DFT results

B3 AlSb, interstitial arsenic (As_i) | r2SCAN+rVV10 | net atomic charge of As from Bader analysis, defect charge state +1 -0.82 e | net atomic charge of As from Bader analysis, defect charge state 0 -1.37 e | net atomic charge of As from Bader analysis, defect charge state -1 -1.53 e
alpha-GeSe in Pnma, arsenic replacing selenium (As_Se) | r2SCAN+rVV10 | net atomic charge of As from Bader analysis, defect charge state 0 -0.52 e | net atomic charge of As from Bader analysis, defect charge state -1 -0.62 e